Formula & Space group & Case & Functional & Result & lab value \\
\hline
Cu4ZrS4 & I-42m & -1.6% biaxial strain in the (110) plane & DFT-PBEsol & lowest optical phonon frequency at Γ (imaginary shown as negative) 50.78 cm^-1; mean high-frequency relative permittivity 9.396; zero-frequency electronic refractive index (directional average) 3.065 & - \\
Sr$_2$PtAl & R3m, no. 160 & uniaxial [11$\bar{2}$0] strain of +2% & MACE-MPA-0 (machine-learned potential) & lowest optical phonon frequency at Γ (imaginary shown as negative) 73.10 cm^-1 & - \\
V$_2$Pd$_3$ & I4/mmm, no. 139 & - & DFT-r2SCAN & lowest optical phonon frequency at Γ (imaginary shown as negative) 91.27 cm^-1 & - \\
6H-SiC & P6$_3$mc, no. 186 & at 2.5 GPa & DFT-PBEsol & lowest optical phonon frequency at Γ (imaginary shown as negative) 139.8 cm^-1; average lattice thermal conductivity at 300 K 376.5 W/(m·K); in-plane (⊥ c) lattice thermal conductivity at 300 K 428.2 W/(m·K); phonon thermal conductivity along the c-axis at 300 K 273.1 W/(m·K); average lattice thermal conductivity of the isotopically pure crystal at 300 K 426.8 W/(m·K) & SiC (6H, P63mc) at ambient pressure: thermal conductivity 4.9 W/(cm K) (300 K), thermal conductivity 490 W/(m K) (single crystal, in the basal plane, 300 K, high purity), thermal conductivity 273 W/(m K) (single crystal, along c, 300 K, semi-insulating) \\